Calculated properties

KAsO₃ (R3̄, rhombohedral) by r²SCAN => density 2.80 g cm⁻³, cohesion energy 4.10 eV/atom